Simulation summary

Within RPBE on r²SCAN geometries, the recoil ejection of SiCl from the surface of pristine Si(100) in the p(2×2) buckled-dimer reconstruction after an uptake of 6.8 Cl atoms nm⁻² (kick along the outward normal to the group SiCl as a whole, which has 3 Si-Si bonds to the surface and whose Si lies 1.94 Å below the highest atom, 1.18 nm² cell at 0 K) (remark: the same calculation in r2SCAN missed its lab check on differences between elements' cohesive energies) is found to have a ΔE for removal of neutral SiCl to infinity (all atoms frozen) of 5.38 eV.